Computed values

compound; symmetry; case; theory; remark; result
monoclinic HfO2; P21/c; Al on Hf's site next to N on O's site, charge +2, on the O site with 3 Hf at 2.04 to 2.14 Å; DFT (r2SCAN); such values missed their lab check; "O 1s EB(defective) − EB(pristine), initial state only, single atom, 3rd highest value of 3 kinds of site at 3.4 Å from the defect centre 0.37 eV; O 1s BE shift vs. defect-free bulk in the initial-state approximation (single atom 3.4 Å from the defect centre, 2nd highest in value of 3 environments at this distance) 0.51 eV; initial-state O 1s core-level binding-energy shift relative to the perfect crystal (single atom 3.4 Å from the defect center, highest value among 3 inequivalent sites at that distance) 0.85 eV; initial-state O 1s core-level binding energy shift relative to the pristine crystal for an atom 4.1 Å from the defect center 0.36 eV; initial-state O 1s core-level binding energy shift relative to the pristine crystal for an atom 5.4 Å from the defect center 0.73 eV"
α-quartz SiO2; P3221; C on O's site, charge +2; DFT (r2SCAN); such values missed their lab check; "initial-state O 1s core-level binding energy shift relative to the pristine crystal for an atom 3.5 Å from the defect center 2.01 eV; mean initial-state O 1s binding energy shift of 2 atoms at 3.8 Å from the defect centre, relative to the pristine crystal 1.75 eV"
IGZO; P2/m, #10; tungsten-zinc pair (W(In)–Zn(Ga)), q = +2 defect on the In lattice site with d(In–O) = 2.15–2.21 Å (×6), Ga/Zn row-ordered model; DFT (r2SCAN); such values missed their lab check; "O 1s BE shift vs. defect-free bulk in the initial-state approximation (single atom 3.1 Å from the defect centre, 2nd highest in value of 3 environments at this distance) 0.10 eV; initial-state O 1s core-level binding-energy shift relative to the perfect crystal (single atom 3.1 Å from the defect center, highest value among 3 inequivalent sites at that distance) 1.08 eV; initial-state O 1s core-level binding energy shift relative to the pristine crystal for an atom 3.8 Å from the defect center 0.87 eV; initial-state O 1s core-level binding energy shift relative to the pristine crystal for an atom 3.9 Å from the defect center -0.04 eV"
rutile titanium dioxide; P42/mnm, #136; oxygen vacancy (V(O)), in the q = +2 charge state; DFT (r2SCAN); such values missed their lab check; "initial-state O 1s core-level binding energy shift relative to the pristine crystal for an atom 2.4 Å from the defect center 0.00 eV; mean initial-state O 1s binding energy shift of 8 atoms at 2.7 Å from the defect centre, relative to the pristine crystal 0.03 eV; mean initial-state O 1s binding energy shift of 2 atoms at 2.9 Å from the defect centre, relative to the pristine crystal 0.06 eV; mean initial-state O 1s binding energy shift of 2 atoms at 3.3 Å from the defect centre, relative to the pristine crystal -0.12 eV; mean initial-state O 1s binding energy shift of 3 atoms at 4.0 Å from the defect centre, relative to the pristine crystal 0.45 eV"
HfZrO4; Pc; Ga on Hf's site next to N on O's site, polar orthorhombic phase, Hf and Zr in alternate (001) planes, charge -2, on the O site with 2 Hf at 2.12 to 2.24 Å and 2 Zr at 2.15 to 2.26 Å; DFT (r2SCAN); such values missed their lab check; "initial-state O 1s core-level binding energy shift relative to the pristine crystal for an atom 3.0 Å from the defect center -0.20 eV; initial-state O 1s core-level binding energy shift relative to the pristine crystal for an atom 3.3 Å from the defect center -0.21 eV; initial-state O 1s core-level binding energy shift relative to the pristine crystal for an atom 3.4 Å from the defect center -0.36 eV; initial-state O 1s core-level binding energy shift relative to the pristine crystal for an atom 3.5 Å from the defect center -0.30 eV; initial-state O 1s core-level binding energy shift relative to the pristine crystal for an atom 3.6 Å from the defect center -0.30 eV"
monoclinic gallium oxide; -; aluminum-hydrogen pair (Al(Ga)–H(i)), charge state +1, at the Ga site coordinated by 6 O at 1.94–2.08 Å; DFT (r2SCAN); such values missed their lab check; "mean initial-state O 1s binding energy shift of 2 atoms at 1.5 Å from the defect centre, relative to the pristine crystal 0.29 eV; initial-state O 1s core-level binding energy shift relative to the pristine crystal for an atom 2.0 Å from the defect center 0.32 eV; initial-state O 1s core-level binding energy shift relative to the pristine crystal for an atom 2.2 Å from the defect center 2.20 eV; initial-state O 1s core-level binding energy shift relative to the pristine crystal for an atom 2.8 Å from the defect center 0.15 eV; mean initial-state O 1s binding energy shift of 2 atoms at 3.0 Å from the defect centre, relative to the pristine crystal 0.23 eV; mean initial-state O 1s binding energy shift of 2 atoms at 3.5 Å from the defect centre, relative to the pristine crystal 0.39 eV"
Si2N2O; Cmc21; vacancy of O next to interstitial H, charge -1; DFT (r2SCAN); such values missed their lab check; "initial-state O 1s core-level binding energy shift relative to the pristine crystal for an atom 3.3 Å from the defect center -0.58 eV; initial-state N 1s core-level binding energy shift relative to the pristine crystal for an atom 3.4 Å from the defect center -0.71 eV; initial-state N 1s core-level binding energy shift relative to the pristine crystal for an atom 3.6 Å from the defect center -0.56 eV; initial-state O 1s core-level binding energy shift relative to the pristine crystal for an atom 4.1 Å from the defect center -0.69 eV"
sapphire (alumina); -; carbon-fluorine pair (C(Al)–F(O)), in the q = 0 charge state; DFT (r2SCAN); such values missed their lab check; "initial-state O 1s core-level binding energy shift relative to the pristine crystal for an atom 1.5 Å from the defect center 1.30 eV; initial-state O 1s core-level binding energy shift relative to the pristine crystal for an atom 1.6 Å from the defect center 1.27 eV; initial-state O 1s core-level binding energy shift relative to the pristine crystal for an atom 2.2 Å from the defect center 1.22 eV; initial-state O 1s core-level binding energy shift relative to the pristine crystal for an atom 2.3 Å from the defect center -1.11 eV; initial-state O 1s core-level binding energy shift relative to the pristine crystal for an atom 2.4 Å from the defect center -1.10 eV; initial-state O 1s core-level binding energy shift relative to the pristine crystal for an atom 3.3 Å from the defect center -0.03 eV"
wurtzite ZnO; P63mc; F on O's site next to S on O's site, charge +1; DFT (r2SCAN); such values missed their lab check; "mean initial-state O 1s binding energy shift of 2 atoms at 3.6 Å from the defect centre, relative to the pristine crystal 0.52 eV; initial-state O 1s core-level binding energy shift relative to the pristine crystal for an atom 3.9 Å from the defect center 0.57 eV; mean initial-state O 1s binding energy shift of 2 atoms at 4.2 Å from the defect centre, relative to the pristine crystal 0.48 eV; initial-state O 1s core-level binding energy shift relative to the pristine crystal for an atom 4.5 Å from the defect center 0.48 eV; initial-state O 1s core-level binding energy shift relative to the pristine crystal for an atom 4.6 Å from the defect center 0.48 eV"
m-zirconia; -; calcium atom occupying a zirconium lattice site (Ca(Zr)), in the q = -2 charge state; DFT (r2SCAN); such values missed their lab check; "oxygen 1s initial-state core-level shift (CLS) in binding energy with respect to the pristine crystal, for the one atom with the lower value among 2 inequivalent types 2.2 Å from the center of the defect -0.91 eV; O 1s BE shift vs. defect-free bulk in the initial-state approximation (single atom 2.2 Å from the defect centre, higher-valued of 2 environments at this distance) -0.81 eV; mean initial-state O 1s binding energy shift of 2 atoms at 2.3 Å from the defect centre, relative to the pristine crystal -0.72 eV; mean O 1s BE shift vs. defect-free bulk in the initial-state approximation (2 atoms 2.4 Å from the defect centre, lower-valued of 2 groups at this distance) -0.74 eV; O 1s BE shift vs. defect-free bulk in the initial-state approximation (single atom 2.4 Å from the defect centre, higher-valued of 2 environments at this distance) -0.57 eV; initial-state O 1s core-level binding energy shift relative to the pristine crystal for an atom 3.6 Å from the defect center -0.35 eV"
bixbyite indium oxide; -; fluorine-vacancy pair (F(O)–V(O)), in the q = +1 charge state; DFT (r2SCAN); such values missed their lab check; "initial-state O 1s core-level binding energy shift relative to the pristine crystal for an atom 4.2 Å from the defect center 0.59 eV; initial-state O 1s core-level binding energy shift relative to the pristine crystal for an atom 4.4 Å from the defect center 0.53 eV"
cuprite (cuprous oxide); -; hydrogen-hydrogen pair (H(i)–H(i)), in the q = 0 charge state; DFT (r2SCAN); such values missed their lab check; "initial-state O 1s core-level binding energy shift relative to the pristine crystal for an atom 1.5 Å from the defect center -0.11 eV; initial-state O 1s core-level binding energy shift relative to the pristine crystal for an atom 3.5 Å from the defect center -0.15 eV; oxygen 1s initial-state core-level shift (CLS) in binding energy with respect to the pristine crystal, for the one atom with the lower value among 2 inequivalent types 3.6 Å from the center of the defect -0.23 eV; O 1s BE shift vs. defect-free bulk in the initial-state approximation (single atom 3.6 Å from the defect centre, higher-valued of 2 environments at this distance) -0.03 eV"
hexagonal lanthanum oxide; -; oxygen vacancy (V(O)), charge state +2, at the O site coordinated by 4 La at 2.37–2.45 Å; DFT (r2SCAN); such values missed their lab check; "mean initial-state O 1s binding energy shift of 2 atoms at 2.6 Å from the defect centre, relative to the pristine crystal 0.27 eV; initial-state O 1s core-level binding energy shift relative to the pristine crystal for an atom 2.7 Å from the defect center 0.28 eV; mean initial-state O 1s binding energy shift of 3 atoms at 2.8 Å from the defect centre, relative to the pristine crystal 0.33 eV; mean initial-state O 1s binding energy shift of 5 atoms at 4.0 Å from the defect centre, relative to the pristine crystal 0.18 eV; mean initial-state O 1s binding energy shift of 3 atoms at 5.0 Å from the defect centre, relative to the pristine crystal 0.32 eV"
bixbyite yttrium oxide; -; interstitial oxygen (O(i)), in the q = +2 charge state; DFT (r2SCAN); such values missed their lab check; "initial-state O 1s core-level binding energy shift relative to the pristine crystal for an atom 3.3 Å from the defect center 0.57 eV; oxygen 1s initial-state core-level shift (CLS) in binding energy with respect to the pristine crystal, for the one atom with the lower value among 2 inequivalent types 3.5 Å from the center of the defect 0.46 eV; O 1s BE shift vs. defect-free bulk in the initial-state approximation (single atom 3.5 Å from the defect centre, higher-valued of 2 environments at this distance) 0.54 eV; initial-state O 1s core-level binding energy shift relative to the pristine crystal for an atom 3.6 Å from the defect center 0.53 eV; initial-state O 1s core-level binding energy shift relative to the pristine crystal for an atom 3.8 Å from the defect center 0.79 eV"
cassiterite (tin dioxide); -; nitrogen-zinc pair (N(O)–Zn(Sn)), in the q = +3 charge state; DFT (r2SCAN); such values missed their lab check; "oxygen 1s initial-state core-level shift (CLS) in binding energy with respect to the pristine crystal, for the one atom with the lower value among 2 inequivalent types 3.4 Å from the center of the defect 1.17 eV; O 1s BE shift vs. defect-free bulk in the initial-state approximation (single atom 3.4 Å from the defect centre, higher-valued of 2 environments at this distance) 1.25 eV; initial-state O 1s core-level binding energy shift relative to the pristine crystal for an atom 3.5 Å from the defect center 1.00 eV; initial-state O 1s core-level binding energy shift relative to the pristine crystal for an atom 3.7 Å from the defect center 1.26 eV; mean initial-state O 1s binding energy shift of 2 atoms at 4.3 Å from the defect centre, relative to the pristine crystal 1.13 eV; initial-state O 1s core-level binding energy shift relative to the pristine crystal for an atom 4.6 Å from the defect center 1.27 eV"